Relaxed structures from a DFT study of these cases:
- an O vacancy with added H near the interface of amorphous HfO2 on amorphous Al2O3
- an O vacancy near the interface of amorphous HfO2 on amorphous Al2O3

They can include metastable forms and reference structures, such as a clean host or a free molecule. Learned potentials proposed many of the starting structures, and made any amorphous part.

A periodic cell (Al52HHf40O157, charge +3), relaxed in r2SCAN:
250
Lattice="11 0 0 0 11 0 0 0 23.3476" pbc="T T T"
Al 3.352 7.136 -0.001
O 0.771 4.477 0.129
Hf 0.092 6.514 0.22
Hf 1.223 9.447 0.293
Hf 4.7 2.244 0.418
O 9.682 3.071 0.494
O 3.797 5.418 0.519
O 2.462 0.113 0.571
O 7.135 7.224 0.645
Hf 8.178 1.834 0.773
Hf 8.101 8.908 1.022
Hf 4.523 9.972 1.004
O 10.089 8.195 1.125
O 1.812 7.582 1.174
O 4.436 7.801 1.342
O 7.515 4.938 1.547
O 8.611 10.968 1.457
O 0.97 1.859 1.663
Hf 5.414 5.763 1.775
O 6.349 9.787 1.757
O 5.093 3.707 1.945
O 4.437 1.085 2.019
O 10.226 5.597 2.009
Hf 0.066 3.691 2.082
O 0.932 9.824 2.335
O 7.105 1.754 2.645
Hf 2.338 0.646 2.735
O 3.513 9.864 2.816
O 1.725 4.308 2.884
Hf 2.931 7.919 3.045
Hf 10.707 8.301 3.103
O 8.482 8.998 3.122
Hf 8.498 5.24 3.261
O 3.977 6.236 3.328
Hf 7.435 10.855 3.276
O 9.569 3.449 3.523
O 6.646 6.415 3.481
Hf 5.279 2.551 3.628
O 1.217 7.125 3.612
O 3.432 1.816 4.097
O 9.452 6.944 4.158
O 1.252 0.784 4.44
O 7.126 3.989 4.351
Hf 2.609 5.011 4.425
O 8.951 0.52 4.486
O 4.534 4.167 4.546
O 6.347 9.724 4.636
Hf 7.489 7.926 4.672
O 10.803 9.116 4.947
Hf 8.389 2.489 5.028
O 6.437 1.595 5.214
O 3.173 8.172 5.219
Hf 10.734 0.065 5.449
O 1.822 3.484 5.526
Hf 5.817 5.521 5.454
O 7.826 6.084 5.758
O 5.753 7.539 5.788
O 1.358 6.024 5.853
Hf 4.704 9.304 5.918
O 4.144 0.224 6.028
Hf 2.584 1.605 6.03
Hf 10.409 7.229 6.095
O 10.276 2.022 6.158
O 10.111 5.149 6.237
O 8.59 8.643 6.173
O 3.921 5.562 6.566
O 4.256 2.745 6.808
O 1.417 0.022 6.867
O 8.19 3.188 6.909
Hf 0.745 4.251 7.04
Hf 2.652 7.104 7.046
Hf 5.628 1.235 7.178
O 0.865 8.206 7.268
O 6.34 4.995 7.405
O 9.915 10.607 7.397
Hf 8.425 5.13 7.499
O 7.713 0.813 7.582
Hf 7.953 9.827 7.6
O 5.885 10.059 7.588
O 3.687 8.718 7.782
O 1.641 2.513 7.866
O 9.496 7.014 7.913
Hf 9.446 1.803 8.036
Hf 4.709 4.169 8.163
Hf 0.649 9.933 8.339
O 10.174 3.836 8.433
O 1.645 5.625 8.364
O 3.891 0.777 8.624
O 5.877 2.559 8.781
O 4.132 6.002 9.29
Hf 4.333 9.894 9.34
O 10.986 0.82 9.369
O 8.522 9.357 9.41
Hf 2.236 1.61 9.588
O 3.346 3.493 9.622
O 8.398 5.48 9.606
O 2.14 10.422 9.756
Hf 9.46 7.412 9.918
O 8.84 2.267 9.954
O 0.253 8.529 9.967
O 5.858 8.492 9.985
Hf 2.389 5.107 10.153
O 5.845 0.035 10.346
Hf 9.651 4.08 10.403
O 0.832 3.93 10.563
Hf 5.54 2.084 10.768
Hf 4.766 7.05 10.852
O 3.495 8.644 10.877
O 5.787 4.085 10.974
Hf 7.249 9.722 11.046
O 3.678 1.587 11.24
O 10.423 6.128 11.153
Hf 10.156 0.948 11.284
O 8.308 7.936 11.463
Hf 1.536 9.211 11.45
O 1.242 1.55 11.596
O 8.264 0.323 11.749
O 3.176 5.999 11.83
O 10.107 2.811 12.057
H 0.842 6.871 12.087
O 10.907 10.198 12.088
Al 0.798 3.321 12.25
Al 6.643 4.832 12.239
O 6.221 6.539 12.156
O 8.484 4.762 12.504
O 6.446 2.007 12.649
Al 2.696 1.372 12.742
O 1.304 7.521 12.652
Al 9.956 5.883 12.846
Al 7.44 7.551 13.029
O 6.766 9.243 12.966
O 2.109 10.46 13.138
O 0.381 4.859 13.189
O 2.196 3.101 13.327
Al 8.048 1.209 13.359
Al 2.785 6.6 13.559
O 4.138 0.731 13.661
O 9.816 0.757 13.662
O 8.927 6.923 13.843
O 3.542 8.229 13.888
Al 0.29 10.696 13.89
O 6.464 4.455 13.96
Al 5.58 1.557 14.171
Al 8.159 4.252 14.29
Al 3.548 10.065 14.268
O 8.531 2.61 14.414
O 4.348 5.867 14.384
O 6.926 0.438 14.558
Al 1.434 4.162 14.718
Al 6.757 9.668 14.73
O 0.903 1.232 14.797
O 6.628 7.484 14.754
Al 10.219 2.072 14.946
O 1.952 5.885 15.023
Al 4.822 7.554 14.991
Al 5.21 4.559 15.19
O 10.852 9.621 15.2
O 5.069 9.545 15.294
O 10.759 3.775 15.377
O 5.148 2.734 15.456
O 8.223 9.2 15.613
Al 8.287 7.308 15.711
O 8.422 5.163 15.781
O 3.014 10.824 15.78
Al 2.18 1.374 16.033
O 2.36 3.23 15.972
O 10.004 7.043 16.26
O 9.722 1.179 16.371
Al 9.292 10.402 16.407
Al 10.26 5.196 16.48
Al 0.064 8.436 16.506
O 4.239 7.278 16.636
Al 2.33 6.28 16.796
O 5.79 4.91 16.871
Al 4.309 10.289 16.997
Al 5.528 2.341 17.22
O 1.629 7.915 17.159
O 7.255 2.901 17.349
O 0.787 5.459 17.324
Al 7.577 4.802 17.363
O 7.392 7.029 17.385
O 5.346 0.652 17.48
O 7.997 0.019 17.591
Al 8.529 1.693 17.554
O 10.338 9.66 17.635
O 2.519 1.563 17.73
Al 5.629 7.541 17.727
Al 2.527 3.403 17.775
O 3.202 5.16 17.904
O 5.516 9.257 17.908
O 9.593 4.45 17.971
O 2.956 10.064 18.198
O 4.423 3.144 18.435
Al 4.895 4.955 18.484
Al 6.76 10.314 18.604
Al 2.124 8.647 18.694
O 1.171 3.522 18.95
Al 0.182 5.026 19.021
O 9.137 2.078 19.13
O 7.598 5.142 19.12
O 5.34 6.574 19.146
Al 2.695 0.502 19.241
Al 8.01 7.01 19.241
Al 10.701 10.364 19.22
O 7.584 8.881 19.408
O 0.861 0.628 19.515
O 9.717 6.941 19.521
Al 8.813 3.859 19.593
O 0.7 8.996 19.69
O 3.074 7.898 19.941
O 1.117 6.247 19.961
O 6.702 0.429 20.087
Al 1 2.281 20.19
O 2.752 1.968 20.297
O 5.349 4.435 20.288
Al 3.977 3.188 20.392
O 9.456 10.78 20.37
Al 8.268 1.277 20.51
O 10.276 4.233 20.541
Al 0.018 7.562 20.453
O 3.791 10.629 20.529
Al 2.698 6.29 20.77
O 7.846 3.042 20.876
Al 5.758 6.106 20.961
O 7.284 7.02 20.998
O 2.979 4.509 21.119
Al 7.267 8.768 21.137
Al 4.004 8.876 21.128
Al 5.293 0.29 21.254
O 5.068 2.235 21.445
O 5.681 9.378 21.535
Al 6.384 3.495 21.64
O 4.347 6.955 21.712
O 0.483 2.386 21.902
Al 9.581 10.636 22.109
O 0.139 8.084 22.177
O 8.503 1.008 22.3
Al 10.398 3.851 22.316
O 6.41 5.109 22.41
O 1.967 6.322 22.435
O 8.426 9.303 22.396
O 9.482 5.545 22.713
O 3.149 8.952 22.78
Al 2.528 4.531 22.891
O 0.129 10.941 22.869
O 5.177 0.359 23.044
O 2.828 2.761 23.242
Al 1.357 1.502 23.262
O 6.625 2.719 23.303
Al 7.812 5.732 23.286

A periodic cell (Al52HHf40O157, charge +3), relaxed in r2SCAN:
250
Lattice="11 0 0 0 11 0 0 0 23.3476" pbc="T T T"
Al 3.329 7.153 0.022
O 0.778 4.508 0.148
Hf 0.074 6.545 0.233
Hf 1.214 9.486 0.339
Hf 4.708 2.288 0.442
O 9.692 3.081 0.511
O 3.778 5.447 0.535
O 2.443 0.153 0.555
O 7.138 7.265 0.61
Hf 8.19 1.849 0.815
Hf 4.531 9.987 0.976
O 10.088 8.237 1.147
Hf 8.093 8.94 1.087
O 1.768 7.59 1.173
O 4.438 7.824 1.336
O 7.494 4.976 1.55
O 8.606 10.989 1.49
O 1.001 1.923 1.673
Hf 5.381 5.822 1.837
O 6.335 9.821 1.794
O 4.426 1.161 2.026
O 5.087 3.764 1.965
O 10.219 5.657 2.017
Hf 0.091 3.751 2.132
O 0.929 9.82 2.372
Hf 2.35 0.703 2.75
O 7.086 1.785 2.656
O 3.484 9.937 2.682
O 1.675 4.388 3.017
Hf 2.924 8.001 3.061
Hf 10.693 8.287 3.136
O 8.461 9.03 3.167
Hf 8.455 5.262 3.266
O 3.942 6.285 3.346
Hf 7.395 10.891 3.343
O 9.544 3.478 3.505
O 6.629 6.461 3.49
Hf 5.273 2.626 3.658
O 1.222 7.124 3.693
O 3.466 1.823 4.142
O 9.402 6.947 4.19
O 1.231 0.873 4.426
O 7.103 4.03 4.364
O 8.936 0.575 4.504
O 4.478 4.216 4.617
Hf 2.56 5.191 4.571
Hf 7.447 7.95 4.713
O 6.352 9.77 4.728
Hf 8.372 2.54 5.04
O 3.181 8.51 4.979
O 10.773 9.15 4.951
O 6.414 1.622 5.195
Hf 10.732 0.111 5.441
O 1.859 3.542 5.558
Hf 5.684 5.557 5.619
O 5.719 7.591 5.829
O 7.706 6.132 5.85
O 1.256 6.064 6.036
Hf 4.616 9.301 6.008
O 4.146 0.284 6.09
Hf 2.59 1.66 6.069
O 9.976 5.092 6.118
Hf 10.443 7.206 6.096
O 10.267 2.108 6.179
O 8.576 8.628 6.21
O 3.772 5.869 6.453
O 1.392 0.062 6.816
O 8.066 3.177 6.921
O 4.278 2.844 7.007
Hf 0.577 4.146 6.99
Hf 5.63 1.275 7.176
O 0.857 8.236 7.298
O 9.874 10.644 7.391
O 7.688 0.823 7.542
O 6.213 5.029 7.529
Hf 8.364 5.108 7.522
Hf 2.5 6.969 7.589
Hf 7.894 9.837 7.58
O 5.841 10.124 7.687
O 1.575 2.458 7.829
O 3.657 8.702 7.831
O 9.548 6.923 7.877
Hf 9.392 1.806 8.063
Hf 0.614 9.977 8.31
O 10.029 3.821 8.418
O 1.451 5.366 8.39
Hf 4.802 4.074 8.622
O 3.835 0.81 8.688
O 5.946 2.412 8.914
O 3.992 5.992 9.318
O 10.994 0.846 9.361
O 8.38 9.243 9.369
Hf 4.302 9.931 9.379
Hf 2.183 1.719 9.633
O 8.339 5.492 9.571
O 3.115 3.579 9.708
O 2.098 10.345 9.759
Hf 9.4 7.334 9.864
O 1.989 7.386 9.94
O 10.947 8.742 9.9
O 8.839 2.171 9.995
O 5.814 8.44 10
Hf 2.045 5.298 10.297
O 5.846 10.951 10.42
O 0.745 3.758 10.536
Hf 9.553 4.031 10.507
O 5.563 4.03 10.789
Hf 5.576 1.909 10.86
Hf 4.611 7.121 10.88
O 10.571 6.044 10.962
Hf 7.25 9.618 11.076
O 3.646 8.906 11.165
Hf 1.539 9.032 11.247
Hf 10.166 0.862 11.283
O 3.695 1.524 11.253
O 8.377 7.864 11.512
O 1.264 1.45 11.606
O 8.234 0.276 11.77
O 8.251 4.415 12.043
O 3.092 6.083 12.016
O 10.146 2.702 12.125
Al 6.521 4.718 12.061
O 6.143 6.473 12.056
O 10.963 10.116 12.077
Al 0.847 3.192 12.225
Al 2.721 1.23 12.74
O 6.441 2.082 12.686
Al 10.626 6.244 12.738
H 0.668 7.57 12.838
Al 7.478 7.326 12.994
O 6.808 9.084 12.996
O 0.623 4.821 13.076
O 2.128 10.391 13.154
Al 8.104 1.325 13.329
O 2.236 2.957 13.339
O 9.014 6.304 13.56
O 4.196 0.655 13.683
O 9.809 0.709 13.68
Al 3.026 6.443 13.739
O 6.593 4.562 13.85
Al 0.324 10.653 13.853
Al 8.369 4.514 13.983
O 3.531 8.141 14.009
Al 5.603 1.545 14.194
O 8.624 2.784 14.304
Al 3.554 9.988 14.255
O 7 0.474 14.517
O 4.49 5.855 14.528
Al 1.516 4.068 14.676
Al 6.843 9.717 14.662
O 0.896 1.187 14.821
O 6.771 7.303 14.758
Al 10.221 2.093 14.898
O 2.006 5.807 15.054
Al 4.953 7.577 15.066
Al 5.467 4.575 15.172
O 10.847 9.611 15.195
O 10.828 3.8 15.318
O 5.175 9.488 15.276
O 5.236 2.799 15.402
O 8.239 9.175 15.606
O 8.426 5.174 15.799
O 3.027 10.736 15.783
Al 8.222 7.302 15.901
Al 2.191 1.306 16.026
O 2.392 3.164 15.98
O 9.997 7.058 16.185
O 9.689 1.196 16.328
Al 9.339 10.401 16.349
Al 10.242 5.17 16.419
Al 0.073 8.438 16.496
O 4.34 7.355 16.704
Al 2.286 6.242 16.816
O 5.884 4.88 16.905
Al 4.35 10.271 16.994
O 1.642 7.902 17.146
Al 5.525 2.384 17.167
O 5.267 0.72 17.272
Al 7.659 4.631 17.34
O 0.732 5.484 17.331
O 7.268 2.826 17.372
O 7.393 7.165 17.501
Al 8.546 1.64 17.57
O 10.36 9.672 17.625
O 8.029 10.967 17.601
O 2.499 1.522 17.739
Al 2.559 3.369 17.77
Al 5.649 7.624 17.841
O 9.594 4.367 17.936
O 3.212 5.161 17.878
O 5.568 9.346 18.027
O 2.99 10.05 18.214
O 4.416 3.151 18.41
Al 4.915 4.973 18.458
Al 2.136 8.633 18.688
Al 6.925 10.229 18.719
O 1.182 3.539 18.93
Al 0.175 5.062 19.036
O 9.167 2.042 19.142
O 7.667 5.116 19.08
O 5.351 6.572 19.187
Al 10.709 10.363 19.229
Al 2.701 0.496 19.256
Al 8.056 6.973 19.282
O 0.872 0.627 19.534
O 9.783 6.834 19.493
O 7.704 8.844 19.524
Al 8.856 3.815 19.606
O 0.701 8.979 19.669
O 1.169 6.258 19.942
O 3.1 7.916 19.942
O 6.735 0.428 20.086
Al 0.997 2.302 20.192
O 2.76 1.997 20.273
O 5.398 4.426 20.252
Al 4.007 3.201 20.382
O 9.476 10.776 20.396
Al 8.295 1.272 20.544
O 10.31 4.223 20.541
Al 0.044 7.547 20.458
O 3.797 10.652 20.539
Al 2.731 6.31 20.781
O 7.875 3.039 20.881
Al 5.749 6.086 20.99
O 7.307 6.965 21.016
O 3.029 4.533 21.117
Al 4.007 8.885 21.149
Al 7.281 8.709 21.234
Al 5.316 0.311 21.256
O 5.097 2.236 21.41
O 5.693 9.381 21.526
Al 6.411 3.481 21.65
O 4.354 6.97 21.725
O 0.497 2.405 21.907
Al 9.575 10.63 22.144
O 0.099 8.087 22.164
O 8.503 1.01 22.324
Al 10.402 3.866 22.351
O 6.398 5.093 22.412
O 1.964 6.343 22.421
O 8.423 9.309 22.445
O 9.469 5.541 22.712
O 3.138 8.965 22.781
Al 2.533 4.559 22.898
O 0.111 10.956 22.898
O 5.177 0.395 23.036
O 2.845 2.793 23.224
Al 1.365 1.539 23.279
O 6.637 2.722 23.309
Al 7.794 5.747 23.291

A periodic cell (Al52HHf40O157, charge +2, net moment 1 μB), relaxed in r2SCAN:
250
Lattice="11 0 0 0 11 0 0 0 23.3476" pbc="T T T"
Al 3.305 7.146 0.061
O 0.752 4.502 0.168
Hf 0.04 6.535 0.283
Hf 1.195 9.486 0.317
Hf 4.708 2.255 0.437
O 2.428 0.152 0.533
O 9.672 3.068 0.521
O 3.746 5.447 0.573
O 7.055 7.241 0.615
Hf 8.178 1.819 0.8
Hf 4.482 9.974 1.007
Hf 8.015 8.924 1.065
O 1.701 7.606 1.24
O 9.978 8.183 1.16
O 4.396 7.818 1.376
O 8.569 10.957 1.466
O 7.474 4.992 1.596
O 0.981 1.929 1.668
Hf 5.376 5.821 1.839
O 6.289 9.806 1.804
O 5.065 3.735 1.945
O 4.415 1.105 2.018
O 10.178 5.61 2.032
Hf 0.045 3.743 2.145
O 0.815 9.916 2.315
O 7.064 1.766 2.622
Hf 2.322 0.71 2.735
O 3.38 9.901 2.698
O 1.652 4.424 2.991
Hf 2.839 7.98 3.137
Hf 10.576 8.463 3.12
O 8.414 9.054 3.165
Hf 8.442 5.289 3.337
Hf 7.342 10.883 3.347
O 3.882 6.283 3.368
O 9.523 3.478 3.533
O 6.564 6.465 3.488
Hf 5.283 2.599 3.631
O 1.049 7.289 3.822
O 3.46 1.808 4.12
O 9.405 7.018 4.165
O 7.059 3.974 4.322
O 1.214 0.856 4.396
O 8.923 0.557 4.471
Hf 2.642 5.036 4.538
O 4.512 4.196 4.59
Hf 7.445 7.956 4.728
O 6.247 9.744 4.652
Hf 8.359 2.508 5.011
O 3.195 8.462 5.049
O 10.691 9.197 5.014
O 6.413 1.572 5.164
Hf 10.721 0.152 5.453
O 1.828 3.468 5.514
Hf 5.759 5.54 5.558
O 7.781 6.04 5.648
Hf 10.784 7.174 5.915
O 5.718 7.547 5.861
Hf 2.597 1.625 6.048
O 1.524 6.04 6.021
Hf 4.653 9.296 6.01
O 10.289 2.092 6.147
O 10.18 5.138 6.059
O 4.129 0.259 6.16
O 8.383 8.748 6.236
O 3.925 5.604 6.697
O 1.398 0.065 6.779
O 4.248 2.802 6.891
O 8.175 3.236 6.851
Hf 0.702 4.168 7.014
Hf 5.626 1.311 7.182
O 1.032 8.225 7.272
O 6.36 5.012 7.44
Hf 8.48 5.177 7.372
O 9.894 10.671 7.443
O 7.712 0.908 7.491
Hf 7.898 9.928 7.64
Hf 2.675 6.97 7.657
O 9.664 7.017 7.702
O 5.863 10.19 7.72
O 1.633 2.475 7.861
O 3.753 8.72 7.883
Hf 9.438 1.837 8.03
Hf 4.742 4.202 8.341
Hf 0.671 9.966 8.282
O 10.124 3.853 8.375
O 1.488 5.435 8.415
O 5.92 2.564 8.814
O 3.935 0.936 8.852
O 4.078 6.005 9.294
O 0.012 0.906 9.383
O 8.362 5.549 9.413
O 8.355 9.249 9.436
Hf 4.325 10.02 9.42
Hf 2.178 1.752 9.679
O 3.222 3.597 9.702
Hf 9.442 7.422 9.657
O 2.123 10.421 9.694
O 10.995 8.759 9.826
O 8.803 2.256 9.912
O 2.263 7.403 10.027
O 5.782 8.507 10.06
Hf 2.158 5.301 10.295
Hf 9.557 4.107 10.36
O 5.888 0.048 10.463
O 0.752 3.881 10.612
Hf 5.422 2.071 10.757
O 10.502 6.13 10.785
O 5.689 4.079 10.859
Hf 4.439 7.253 10.87
Hf 7.213 9.676 11.088
O 3.648 9.105 11.245
Hf 10.145 0.906 11.262
Hf 1.527 9.064 11.263
O 3.586 1.626 11.382
O 8.484 7.697 11.606
O 1.15 1.566 11.72
O 8.251 0.295 11.763
O 9.98 2.806 12.026
O 10.928 10.145 12.048
Al 6.547 4.903 12.069
O 8.384 4.877 12.087
O 3.122 5.953 12.054
O 5.999 6.6 12.099
Al 0.64 3.319 12.281
Al 9.627 6.344 12.348
O 6.385 2.048 12.623
Al 2.587 1.316 12.837
O 6.789 9.176 13.005
O 10.859 5.081 13.075
Al 7.249 7.444 13.085
O 2.072 10.423 13.152
Al 8.056 1.356 13.296
O 2.015 3.242 13.377
O 9.822 0.786 13.649
H 0.408 5.602 13.684
Al 2.97 6.43 13.73
O 4.033 0.782 13.832
O 6.592 4.62 13.836
Al 0.287 10.657 13.826
O 8.68 6.59 13.873
O 3.446 8.138 14.029
Al 8.349 4.573 14.082
Al 5.556 1.575 14.153
O 8.619 2.831 14.265
Al 3.467 10.01 14.272
O 6.959 0.501 14.505
O 4.409 5.856 14.597
Al 6.773 9.742 14.717
O 0.942 1.222 14.799
O 6.577 7.433 14.837
Al 10.207 2.103 14.902
Al 1.596 3.95 14.954
O 1.916 5.735 15.021
Al 4.814 7.613 15.118
Al 5.457 4.605 15.176
O 10.806 9.643 15.197
O 5.075 9.54 15.261
O 5.279 2.837 15.379
O 10.875 3.763 15.381
O 8.211 9.188 15.591
O 8.447 5.114 15.838
Al 8.229 7.285 15.778
O 2.898 10.61 15.838
Al 2.182 1.204 16.101
O 2.542 3.049 16.069
O 9.995 7.048 16.218
O 9.668 1.198 16.313
Al 9.318 10.396 16.351
Al 10.252 5.179 16.477
Al 0.057 8.442 16.494
O 4.234 7.357 16.76
O 5.87 4.896 16.914
Al 2.306 6.243 16.852
Al 4.295 10.247 17.009
Al 5.519 2.366 17.142
O 5.21 0.711 17.194
O 1.613 7.889 17.158
O 0.766 5.451 17.342
O 7.256 2.831 17.378
Al 7.64 4.656 17.378
O 7.397 7.108 17.448
Al 8.533 1.644 17.57
O 10.354 9.685 17.627
O 8.009 10.971 17.593
O 2.44 1.449 17.806
Al 5.652 7.585 17.816
Al 2.596 3.283 17.865
O 3.213 5.115 17.899
O 9.616 4.371 17.972
O 5.572 9.319 17.965
O 2.99 10.014 18.274
O 4.433 3.109 18.429
Al 4.916 4.944 18.487
Al 2.117 8.606 18.708
Al 6.906 10.207 18.697
O 1.182 3.503 18.962
Al 0.182 5.011 19.046
O 9.157 2.029 19.143
O 7.629 5.096 19.109
O 5.346 6.562 19.187
Al 10.694 10.338 19.249
Al 2.68 0.446 19.321
Al 8.03 6.937 19.268
O 9.747 6.846 19.521
O 7.662 8.812 19.494
O 0.853 0.584 19.629
Al 8.838 3.816 19.613
O 0.676 8.947 19.682
O 1.134 6.224 19.979
O 3.065 7.881 19.973
O 6.702 0.403 20.073
Al 0.995 2.274 20.223
O 2.756 1.975 20.303
O 5.348 4.416 20.285
Al 3.98 3.189 20.443
O 9.429 10.738 20.386
Al 8.267 1.253 20.529
Al 0.013 7.523 20.484
O 10.286 4.207 20.564
O 3.772 10.62 20.598
Al 2.696 6.289 20.823
O 7.842 3.014 20.867
Al 5.732 6.078 21.001
O 7.287 6.949 21.019
O 2.988 4.515 21.166
Al 7.262 8.687 21.208
Al 3.989 8.855 21.167
Al 5.3 0.271 21.271
O 5.083 2.216 21.447
O 5.68 9.349 21.523
Al 6.397 3.471 21.657
O 4.334 6.95 21.751
O 0.488 2.406 21.93
Al 9.546 10.605 22.135
O 0.082 8.086 22.196
O 8.483 0.991 22.307
Al 10.387 3.864 22.364
O 6.387 5.077 22.426
O 8.388 9.287 22.437
O 1.939 6.348 22.468
O 9.445 5.537 22.735
O 3.117 8.942 22.808
Al 2.51 4.553 22.941
O 0.084 10.943 22.881
O 5.186 0.354 23.053
Al 1.359 1.544 23.282
O 6.635 2.713 23.313
O 2.841 2.787 23.253
Al 7.771 5.729 23.325
